Simulation summary

When an orthorhombic NiSi(0 0 1) slab (Pmmn) (t_film = 9.4 Å) is calculated with PET-OMAD-S (machine-learned potential), the surface energy σ is 1.92 J m-2.